First-principles data

With r2SCAN+rVV10, we obtain for Ir (111) deposited on LiNbO3 (11−20) (lithium niobate structure) a film–substrate separation of 1.74 Å. Calculations on I4/mmm CsAuCl3(112) on F-43m InP(110) with r2SCAN+rVV10 yield an interfacial work of separation of 0.873 J m⁻², a shortest interatomic distance across the interface of 2.07 Å and an interfacial dipole of 0.0840 eV. Calculations on hexagonal NbN (10-11) on cubic MnSe (100) with r2SCAN+rVV10 (remark: this method failed a lab check: work of separation) yield an interfacial work of separation of 2.34 J m⁻². With r2SCAN+rVV10, we obtain for cubic Nb (100) on rhombohedral NaHF2 (01-12) a shortest interatomic distance across the interface of 2.27 Å and an interfacial dipole of 1.85 eV. With r2SCAN+rVV10, we obtain for tetragonal HfO2 (100) on tetragonal MgF2 (110) an interfacial work of separation of 1.08 J m⁻², a shortest interatomic distance across the interface of 2.03 Å and an interfacial dipole of -1.78 eV. Calculations on P42/nmc Zn3P2(001) on Fd-3m Ge(100) with r2SCAN+rVV10 with HSE06 band edges yield a VBO (Zn3P2 relative to Ge) of -0.875 eV and a CBO (Zn3P2 relative to Ge) of -0.374 eV. Calculations on Cd(0001) on SiO2(110) (rutile structure) with r2SCAN+rVV10 (remark: this method failed a lab check: a work of adhesion's change between two substrates) yield an interfacial work of separation of 0.480 J m⁻², an effective work of adhesion min(W_sep, 2γ_metal) of 0.480 J m⁻² and a Young's contact angle of 87.4 deg. With r2SCAN+rVV10, we obtain for P4/nmm SnO(001) on Cmc21 Bi2GeO5(100) an interfacial work of separation of 0.483 J m⁻², a shortest interatomic distance across the interface of 3.00 Å and an interfacial dipole of -0.555 eV. With r2SCAN+rVV10, we obtain for Cmcm TiSi2(001) on R-3m PtCoO2(01-12) an interfacial work of separation of 2.68 J m⁻², a shortest interatomic distance across the interface of 1.73 Å and a contact potential difference Φ(TiSi2) − Φ(PtCoO2) of -0.542 eV. With r2SCAN+rVV10, we obtain for orthorhombic V2C (110) on hexagonal Ru (0001) an interfacial work of separation of 5.46 J m⁻², a shortest interatomic distance across the interface of 2.23 Å and a contact potential difference Φ(V2C) − Φ(Ru) of -1.52 eV. Calculations on Pt3Sn (111) deposited on HfSiO4 (100) (zircon structure) with r2SCAN+rVV10 yield a film–substrate separation of 2.03 Å. With r2SCAN+rVV10 with HSE06 band edges, we obtain for rhombohedral KPrO2 (10-14) grown on cubic SrO (100) (remark: 4f levels left out) a VBO (KPrO2 relative to SrO) of -0.0284 eV and a CBO (KPrO2 relative to SrO) of 0.221 eV. With r2SCAN+rVV10, we obtain for I41/amd Sn(100) on F-43m SiGe(110) (remark: this method failed a lab check: work of separation) an interfacial work of separation of 1.41 J m⁻². Calculations on orthorhombic Sr2In2O5 (100) grown on tetragonal AlInP2 (100) [zincblende (110)] with r2SCAN+rVV10 with HSE06 band edges yield a VBO (Sr2In2O5 relative to AlInP2) of -1.50 eV and a CBO (Sr2In2O5 relative to AlInP2) of -1.39 eV. With a dielectric-dependent hybrid + spin-orbit coupling, we obtain for β-In0.5Ga1.5O3/β-In0.25Ga1.75O3 on β-Al0.25In0.25Ga1.5O3(001) a CBO (β-In0.25Ga1.75O3 relative to β-In0.5Ga1.5O3) of 0.149 eV, a computed E_g(β-In0.5Ga1.5O3) of 4.58 eV and a computed E_g(β-In0.25Ga1.75O3) of 4.78 eV. Calculations on the 1L MoTe2/Zn (0001) interface with r2SCAN+rVV10 yield a W_ad (unrelaxed) of 0.486 J m⁻², a vertical separation d_z at the interface of 3.32 Å, a work function Φ of the contact of 4.25 eV and a vacuum level with the sheet relative to that without it of -0.0716 eV. With r2SCAN+rVV10, we obtain for Pm-3m VTc(100) on Cc Ga2Se3(010) (remark: this method failed a lab check: work of separation) an interfacial work of separation of 2.51 J m⁻². Calculations on a ZnxCd1−xSe (x = 0.5)/Cd0.625Mg0.375S0.5625Se0.4375 heterostructure (substrate: InP(001)) with HSE06 + spin-orbit coupling yield a CBO (Cd0.625Mg0.375S0.5625Se0.4375 relative to Zn0.5Cd0.5Se) of 0.153 eV, a VBO (Zn0.5Cd0.5Se relative to Cd0.625Mg0.375S0.5625Se0.4375) of 0.535 eV, a computed E_g(Zn0.5Cd0.5Se) of 1.75 eV and a computed E_g(Cd0.625Mg0.375S0.5625Se0.4375) of 2.44 eV. With r2SCAN+rVV10 with HSE06 band edges, we obtain for cubic YNiSb (110) grown on orthorhombic Cs2P3 (111) a VBO (YNiSb relative to Cs2P3) of 0.978 eV and a CBO (YNiSb relative to Cs2P3) of -0.0106 eV. With HSE06 + spin-orbit coupling, we obtain for an In0.1875Al0.75Ga0.0625As/In0.125Ga0.875As0.8125P0.1875 heterostructure (substrate: GaAs(001)) a CBO (In0.125Ga0.875As0.8125P0.1875 relative to In0.1875Al0.75Ga0.0625As) of -0.236 eV, a VBO (In0.1875Al0.75Ga0.0625As relative to In0.125Ga0.875As0.8125P0.1875) of -0.303 eV, a computed E_g(In0.1875Al0.75Ga0.0625As) of 1.84 eV and a computed E_g(In0.125Ga0.875As0.8125P0.1875) of 1.30 eV. With r2SCAN+rVV10, we obtain for cubic Ta (110) on monoclinic GdTaO4 (010) a shortest interatomic distance across the interface of 2.01 Å and an interfacial dipole of 0.878 eV. With r2SCAN+rVV10 with HSE06 band edges, we obtain for cubic Cr (111) on trigonal CaZn2P2 (0001) (remark: this method failed a lab check: a barrier's change between two metals on one substrate) an n-type Schottky barrier height of 0.493 eV and a p-type Schottky barrier height of 1.00 eV. With r2SCAN+rVV10, we obtain for tetragonal Cu2CdGeTe4 in I-42m, no. 121 a volume per atom of 28.2 Å^3/atom. Calculations on hexagonal Zr2InN (0001) on orthorhombic InPO4 (001) with r2SCAN+rVV10 yield a shortest interatomic distance across the interface of 2.19 Å and an interfacial dipole of 0.120 eV. With HSE06 + spin-orbit coupling, we obtain for Zn0.125Cd0.875Se/Zn0.1875Cd0.1875Mg0.625S0.125Se0.875 on Zn0.25Cd0.75Se(001) a CBO (Zn0.1875Cd0.1875Mg0.625S0.125Se0.875 relative to Zn0.125Cd0.875Se) of 0.823 eV, a VBO (Zn0.125Cd0.875Se relative to Zn0.1875Cd0.1875Mg0.625S0.125Se0.875) of 0.477 eV, a computed E_g(Zn0.125Cd0.875Se) of 1.44 eV and a computed E_g(Zn0.1875Cd0.1875Mg0.625S0.125Se0.875) of 2.74 eV. Calculations on K (110) deposited on HfO2 (101) (tetragonal zirconia structure) with r2SCAN+rVV10 with HSE06 band edges yield an n-type Schottky barrier height of 0.867 eV. Calculations on the 1L antimonene/Nb (100) interface with r2SCAN+rVV10 (remark: the sheet didn't stay whole) yield a W_ad (unrelaxed) of 4.11 J m⁻², a work function Φ of the contact of 3.62 eV and a vacuum level with the sheet relative to that without it of 0.743 eV. Calculations on monoclinic V2O5 (001) grown on cubic SrF2 (111) with r2SCAN+rVV10 with HSE06 band edges yield a VBO (V2O5 relative to SrF2) of -0.626 eV and a CBO (V2O5 relative to SrF2) of -6.86 eV. Calculations on chalcopyrite MgSnP2 with hybrid DFT (HSE06) yield a minimum vertical separation between the two lowest conduction bands near the CBM (HSE06, up to 5 eV) of 0.14 eV. With r2SCAN+rVV10 with HSE06 band edges, we obtain for cubic TaN (100) on hexagonal WS2 (0001) (remark: this method failed a lab check: a barrier's change between two metals on one substrate) an n-type Schottky barrier height of 0.380 eV and a p-type Schottky barrier height of 1.12 eV. With r2SCAN+rVV10 with HSE06 band edges, we obtain for TiSi2 (021) (Cmcm) on cubic GaP (110) (remark: this method failed a lab check: a barrier's change between two metals on one substrate) an n-type Schottky barrier height of 1.08 eV and a p-type Schottky barrier height of 1.13 eV. With r2SCAN+rVV10, we obtain for hexagonal GaN (10-10) on cubic CdO (100) an interfacial work of separation of 1.46 J m⁻², a shortest interatomic distance across the interface of 1.95 Å and an interfacial dipole of 1.86 eV.